DFT results

compound; system; method; result
α-cristobalite SiO2(101) with a single-silanol density of 4.9 nm⁻²; "reaction O-InMe2* + MeOH → O-InMe(OMe)* + CH4 (co-reactant's ligand exchange; following O-H* + InMe3 → O-InMe2* + CH4; the grafted In is bonded to one O and one OH of the surface), 1.63 nm² cell"; r²SCAN+rVV10; transition-state ν_imag (lower bound) 1096 cm-1
mono-Br-terminated Ge(111), one Br per top-layer Ge; etch step (*Ge)3GeBr + H2O(g) + H2O(g) → (*Ge)3Ge(OH) + HBr(g) + H2O(g) (H2O replacing Br, with a second H2O as the proton's relay), 1.25 nm² cell; r²SCAN+rVV10; ν_imag of the transition state (lower bound) 58 cm-1